- (210)-oriented O3Rb2Sn2 surface in I213: r2SCAN meta-GGA E_surf 0.51 J m⁻²
- ZrNi5 in P6/mmm: r²SCAN, harmonic frequency of the lowest-lying optic mode at the Brillouin-zone centre (r²SCAN, imaginary taken as negative) 55 cm-1, r2SCAN wavenumber of the highest optical mode at Γ excluding the non-analytical term 379 cm-1, softest cell-doubling zone-boundary phonon in r2SCAN (imaginary frequencies given as negative) 56 cm-1, r²SCAN minimum phonon frequency (negative if imaginary, otherwise set to 0) 0 cm-1, maximum phonon wavenumber at the r2SCAN level 400 cm-1, first moment of the normalized r2SCAN phonon density of states 197 cm-1
- C2V3 in Cmcm: DFT (PBEsol) theoretical bandgap energy 0.00 eV
- Hg2Mg in P63/mmc: r²SCAN+rVV10 G-modulus 8 GPa, Young's modulus E 24 GPa
- LiNbO3-type ZnSnO3 in R3c: r2SCAN meta-GGA net magnetization 0.00 μB/atom
- Ba8O6Sn in Amm2: r2SCAN meta-GGA density ρ 5.33 g/cm^3, signed distance to the hull of all other phases (positive above) 157 meV/atom, energy of cohesion 4.66 eV per atom
- As4S30 in P1: r²SCAN+D4 G-modulus 3 GPa, Young's modulus E 9 GPa
- O2ScSn in R-3m: r2SCAN meta-GGA V/N 14.9 Å3/atom